crystal	symmetry	case	functional	remark	result
gaseous Me2C=CH2	-	name: isobutene	ωB97M-V//ωB97X-D3(BJ)	-	change in the cation's energy on relaxing from the neutral's geometry -0.29 eV
amorphous In$_2$O$_3$ (a-In$_2$O$_3$)	-	O atom (bonded to 3 In; 2.56 Å from the defect) at interstitial H (charge +1; as a hydroxyl; nearest metals In at 2.6 Å, In at 2.6 Å, In at 2.8 Å, In at 2.8 Å and In at 3.5 Å)	LAK on r²SCAN geometries	such values missed their lab check; a learned potential made the glass	quadrupole coupling C_Q of ¹⁷O 4.24 MHz
RuCpEt(CO)2 adsorbed on TiN(111), with a full layer of NH in the places of the next N	-	non-dissociative adsorption, θ = 1.08 nm⁻²	r²SCAN+rVV10	not checked against measurements; an idealized termination	adsorption energy (negative if bound) -0.74 eV
gas-phase abstraction Ni(tmeda)Cl2 + SiH3 → Ni(tmeda)Cl + SiH3Cl	-	tmeda: tetramethylethylenediamine	ωB97X-D3(BJ)	-	Ni-Cl distance (reacting bond in the first reactant) 2.21 Å; Ni-Cl Mayer bond order (reacting bond in the first reactant) 0.83; Hirshfeld charge on the Ni in the first reactant 0.28 e
amorphous phase of In-Ga-Zn-O with 1:2:1 cation stoichiometry	-	O atom (bonded to 1 Ga and 2 Zn; 3.78 Å from the defect) at interstitial H (charge -1; as a hydroxyl; nearest metals Zn at 2.5 Å, Zn at 2.5 Å, Zn at 2.5 Å, Ga at 3.2 Å and Ga at 3.2 Å)	LAK on r²SCAN geometries	such values missed their lab check; a learned potential made the glass; metals trap two of the electrons, and in HSE06 such forms are almost never as stable as charge +1; includes a lasting rearrangement of the glass	quadrupole coupling C_Q of ¹⁷O 2.79 MHz
3C-SiC	-	$\mathrm{Pd_{i}}$ defect	DD-RSH-CAM	a lower state may be missing; this method missed its lab check on levels	zero phonon line (electron capture at charge +1) 1.37 eV; relaxation energy (electron capture at charge +1) 0.57 eV; mean phonon energy (electron capture at charge +1) 58 meV; classical barrier to nonradiative capture (electron capture at charge +1) 0.28 eV; emission peak if radiative (electron capture at charge +1) 0.80 eV; emission width at 300 K (electron capture at charge +1) 0.48 eV
gaseous ZrH	-	name: zirconium monohydride	ωB97M-V//ωB97X-D3(BJ)	a ground state's spin is unsure	change in the cation's energy on relaxing from the neutral's geometry -0.02 eV; change in the anion's energy on relaxing from the neutral's geometry -0.01 eV
SiI2N(CH3)2 adsorbed on Si-terminated tetragonal MoSi2(112)	-	-	optB88-vdW//rev-vdW-DF2	the same calculation in rev-vdW-DF2 missed its lab check	formation energy (against CH4(g), NH3(g), SiH4(g), HI(g) and H2(g)) -1.98 eV
gaseous Ru(CO)3	-	name: tricarbonylruthenium	B2GP-PLYP-D3(BJ)//ωB97X-D3(BJ)	not checked against measurements	vertical ionization energy 8.40 eV; adiabatic ionization energy 7.80 eV; vertical electron affinity 1.67 eV; adiabatic electron affinity 1.99 eV; anion vertical detachment energy 2.34 eV
bare C54-TiSi2(001)	-	etch step NF3(g) → 3 F (each on 1 Ti) + N (on 2 Si and 1 Ti) (NF3 breaking its N-F bond), 1.57 nm^2 surface supercell	r²SCAN+rVV10	not checked against measurements; other bonds change too; the surface is metastable, as it has a lower form	reaction energy (from the separated reactants to the product) -13.35 eV
BAs	#216	antiphase boundary with (110) as its boundary plane, offset in-plane from the ideal structure, biaxially tensile-strained by 2% parallel to the plane	HSE06 on r²SCAN geometries	not checked against measurements	fault energy 293 mJ/m²
gas-phase dissociative ionization e⁻ + GaCl2(SMe) → GaCl(SMe) + Cl⁺ + 2 e⁻	-	-	PBE0-D3(BJ)//ωB97X-D3(BJ)	not checked against measurements	thermochemical threshold energy at 0 K 17.14 eV
Ag	#225	Mn substituting for Ag at the unstable stacking fault for 1/6[11$\bar{2}$] slip on (111)	r²SCAN	-	Bader charge of Mn (on the site nearest the fault plane) 0.81 e; distance from Mn to its nearest atom (on the site nearest the fault plane) 2.818 Å; Bader charge of Mn (far from the fault) 0.81 e; distance from Mn to its nearest atom (far from the fault) 2.888 Å; relaxation volume (far from the fault) -1.1 Å³
hydroxylated wurtzite ZnO(0001), with 5.6 bridging OH per nm²	-	reaction O-H* + GaMe3 → O-GaMe2* + CH4 (first ligand exchange), 1.08 nm² cell	transition-state theory on r²SCAN+rVV10	this method missed its lab check on barriers; a more strongly bound state lies off this path; the polar slab has an unscreened field	log10 of the rate constant of crossing the barrier in s⁻¹ (from the adsorbed state, 100 °C) -2.1; log10 of the rate constant of crossing the barrier in s⁻¹ (from the adsorbed state, 200 °C) 1.0; log10 of the rate constant of crossing the barrier in s⁻¹ (from the adsorbed state, 300 °C) 3.0; log10 of the rate constant of crossing the barrier in s⁻¹ (from the adsorbed state, 400 °C) 4.4
Ir	#225	Ca substituting for Ir at the unstable stacking fault for 1/6[11$\bar{2}$] slip on (111)	r²SCAN	-	Bader charge of Ca (on the site nearest the fault plane) 1.22 e; distance from Ca to its nearest atom (on the site nearest the fault plane) 2.729 Å; Bader charge of Ca (far from the fault) 1.20 e; distance from Ca to its nearest atom (far from the fault) 2.762 Å; relaxation volume (far from the fault) 5.8 Å³
bcc Mo(110) / C2/m Al8Mo3(010) junction	-	stacking from bottom to top, 26:2 coincidence cell, strain ≤ 1.5%, close-packed rows rotated by 16° from one crystal to the next	r²SCAN	this method missed its lab check; an idealized interface; it has moments that may be an artifact	work of adhesion (between the lower Mo and the upper Al8Mo3) 3.81 J/m²
clean W(110) vs. a-Si$_3$N$_4$ bearing 4.3 NH$_2$/nm² and 4.3 NH/nm²	-	initial uptake of dicarbonyl(methylcyclopentadienyl)(nitrosyl)molybdenum after the inhibitor acetic acid (100 Pa; a full layer wherever it stays), p$_{precursor}$ = 10 Pa	transition-state theory on rev-vdW-DF2//r²SCAN+rVV10 (no better than guessing on published processes)	this method missed its lab check on sticking probabilities; first steps on ideal surfaces, not a film's selectivity; one patch of a glass that a learned potential made; the slab has a lower form; this approach missed its lab check on selectivity; uptake on Si3N4 may be too high; uptake on W(110) is rough	log10 of the uptake rate on W(110) over that on Si3N4 (150 °C) -5.3; log10 of the uptake rate on W(110) over that on Si3N4 (250 °C) -4.9; log10 of the uptake rate on W(110) over that on Si3N4 (350 °C) -4.7
H2O adsorbed on bare W(110)	-	coverage 0.88 per nm², intact	RPBE	the same calculation in r2SCAN+rVV10 missed its lab check	adsorption energy (negative if bound) -0.35 eV
Mo$_2$N	#141	silicon atoms randomly occupying molybdenum lattice sites, 3.1 defects per 100 lattice sites, i.e. 5% of the Mo sublattice	r²SCAN on PBEsol geometries	the perfect host distorts too; even the perfect host changes shape in PBEsol, so it may not keep this structure	density of states at the Fermi level 0.53 states/(eV atom)
bare Co(0001)	-	surface Co atom (bonded to 9 Co, and to C of the adsorbate; 0.1 Å above the adsorbate-free surface's top heavy atom; one of 6 alike) beside reacted AlMe3 (split into CH3Al (on Co) and 2 × CH3 (on Co)), coverage 1.19 per nm²	RPBE ΔSCF on r²SCAN+rVV10 geometries	its lab check passed, but had no case like this; its calibration, in a metal, may not carry over; other products may be lower; about the mean of a spin-split line	core-level Co 2p3/2 binding energy (from the Fermi level, calibrated to one measured line) 778.20 eV
amorphous InGaZnO4 of low density (5.53 g/cm³)	-	Ga atom (bonded to 4 O at 1.83 to 1.90 Å), defect-free, quenched sample 6	HSE06 on r²SCAN geometries	such values missed their lab check; a learned potential made the glass; the sign means little, as η is near 1	quadrupole coupling C_Q of ⁷¹Ga -18.3 MHz
a-Si$_3$N$_4$ surface bearing 4.3 NH$_2$ groups and 4.3 NH groups per nm²	-	reaction N-H* + Ta(NMe2)5 → N-Ta(NMe2)4* + HNMe2 (Ta(NMe2)5 = pentakis(dimethylamido)tantalum), simulation cell cross-section 1.16 nm²	r²SCAN+rVV10	this method missed its lab check on barriers; its edge-sharing tetrahedra may be unusually reactive; one patch of a glass that a learned potential made; the slab has a lower form	activation barrier (from the adsorbed state) 0.65 eV; transition-state energy (relative to the separated reactants) -0.40 eV
gaseous Ir(SiH3)(CO)3	-	name: tricarbonyl(silyl)iridium	binary-encounter-Bethe (BEB) theory on Hartree-Fock orbitals with an ωB97M-V threshold	not checked against measurements; Hartree-Fock's electronic state may differ from DFT's	total electron-impact ionization cross section at 10 eV 0.235 Å²; total electron-impact ionization cross section at 12 eV 0.904 Å²; total electron-impact ionization cross section at 15 eV 2.73 Å²; total electron-impact ionization cross section at 20 eV 5.76 Å²; total electron-impact ionization cross section at 30 eV 11.2 Å²; total electron-impact ionization cross section at 50 eV 15.9 Å²
gas-phase reaction Al(acac)3 + HF → AlF(acac)2 + Hacac	-	acac: acetylacetonato	PBE0-D3(BJ)	not checked against measurements; the barrier from the reactants' complex may be much higher	activation enthalpy at 298 K (one step, from separated reactants) 105.8 kJ/mol; activation entropy at 298 K and 1 bar (one step, from separated reactants) -130 J/(mol K)